| compound | case | functional | remark | outward kinetic energy left to the AlF once it has escaped (estimated after a recoil of 9.877 eV) [eV] |
|---|---|---|---|---|
| clean Al(111) surface after addition of 4.8 F/nm² | recoil ejection of AlF from the surface, surface-normal impulse toward the vacuum on all of AlF, linked to the slab by 3 Al–F bonds, its Al located 1.63 Å below the uppermost atom, 0.83 nm² cell at 0 K | r2SCAN molecular dynamics | not checked against measurements | 0.72 |